Computed values

compound	space group	system	method	remark	result
Mg4S3Te	P3m1	-	PW91	-	direction-averaged hole mass mh (harmonic mean) 0.428 m_e
Na2O6BrCl	Cm	-	PBE	doubtful	direction-averaged hole mass mh (harmonic mean) 2.671 m_e
Ta3VO10	Pm	at 15 GPa	PBEsol	-	direction-averaged hole mass mh (harmonic mean) 2.156 m_e
BaK2S2	P-3m1	under uniaxial strain of +1% in the [11-20] direction	WC	doubtful	direction-averaged hole mass mh (harmonic mean) 2.463 m_e
YPb2TaO6	Amm2	+4.5% strain along the [010] axis, no transverse cell relaxation	PBE	-	direction-averaged hole mass mh (harmonic mean) 0.832 m_e; strain energy per atom 12.15 meV/atom; axial stress under uniaxial loading (tensile positive) 5.093 GPa
B3NP2	Imm2	+1% equibiaxial strain in (100)	LDA	-	direction-averaged hole mass mh (harmonic mean) 0.296 m_e
WSeTe	-	sheet	LDA	-	direction-averaged hole mass mh (harmonic mean) 0.529 m_e
TaNbO5	P2_1/m	external pressure of 16 GPa	PBE	-	direction-averaged hole mass mh (harmonic mean) 1.910 m_e
Cd2HgZnSe4	P3m1	-	r2SCAN+rVV10	-	direction-averaged hole mass mh (harmonic mean) 0.168 m_e
ruthenium tetroxide (RuO4)	C2/c	under uniaxial strain of -1.6% in the [001] direction	r2SCAN+D3(BJ)	doubtful	direction-averaged hole mass mh (harmonic mean) 2.394 m_e
rutile-type silica	-	-	LAK	-	direction-averaged hole mass mh (harmonic mean) 1.274 m_e
sodium lanthanum titanate (NaLaTi2O6)	Amm2	-	PBE	doubtful	direction-averaged hole mass mh (harmonic mean) 1.421 m_e
Pb2Ge3C5	C2	-	PBEsol	-	direction-averaged hole mass mh (harmonic mean) 0.275 m_e
Cs2Sn2Cl3Br3	Pmm2	+2.4% equibiaxial strain in (001)	MS2	-	direction-averaged hole mass mh (harmonic mean) 0.171 m_e
TaVSe5	Pm	-	LDA	doubtful: the gap is so narrow that the bands may be inverted	direction-averaged hole mass mh (harmonic mean) 1.492 m_e
m-lithium zirconate	-	+3% equibiaxial strain in (001)	RPBE	doubtful	direction-averaged hole mass mh (harmonic mean) 1.579 m_e
K2MgC2O6	R-3m	-	LDA+U	doubtful	direction-averaged hole mass mh (harmonic mean) 1.612 m_e
PbSiN2	P3m1	-	PBE+rVV10L	-	direction-averaged hole mass mh (harmonic mean) 0.433 m_e
InGa3Se2S2	P3m1	external pressure of 2 GPa	PBE+D4	-	direction-averaged hole mass mh (harmonic mean) 0.263 m_e
Sn3Si3N8	Pm	+2.4% equibiaxial strain in (010)	r2SCAN	doubtful	direction-averaged hole mass mh (harmonic mean) 1.850 m_e
spinel tin nitride	-	external pressure of 12 GPa	r2SCAN	doubtful	direction-averaged hole mass mh (harmonic mean) 0.811 m_e
Na3CaYSe4	P-43m	-	PBE	-	direction-averaged hole mass mh (harmonic mean) 1.166 m_e
Sr2ZrTiO6	Pmm2	external pressure of 8 GPa	r2SCAN	doubtful	direction-averaged hole mass mh (harmonic mean) 1.297 m_e
ZrTi3O8	Cm	ε_biax = +2.4% in the (100) plane, all other strains zero	LDA	doubtful	direction-averaged hole mass mh (harmonic mean) 4.892 m_e